Calculated properties

Within PET-OMat-S (machine-learned potential), NbCoSi2 (space group P4/mmm) is found to have a lowest optical-branch frequency at the BZ center (negative for an imaginary mode) of -109.6 cm⁻¹.